Calculated properties

Q: What does RPBE ΔSCF on r2SCAN+rVV10 geometries give for a surface Mo atom (bonded to 10 Mo, and to 2 C and Ru of the adsorbate; 0.1 Å below the adsorbate-free surface's top heavy atom) beside the adsorbed product of the step Ru(dmbd)(CO)3 → Ru(dmbd)(CO)2* + CO* (dmbd = 2,3-dimethylbutadiene) on bare Mo(110) slab (0.89 nm⁻² coverage) (remark: its lab check passed, but had no case like this; the product may have lower forms)?
A: The Mo 3d5/2 BE (vs. EF, one-point calibration to experiment) is 227.47 eV and the Mo 3d5/2 binding energy shift relative to the substrate peak is -0.43 eV.